According to DFT-LDA, Pt<sub>2</sub>PbSn<sub>2</sub> [P6<sub>3</sub>/mmc] has an average volume per atom of 21.6 Å³/atom.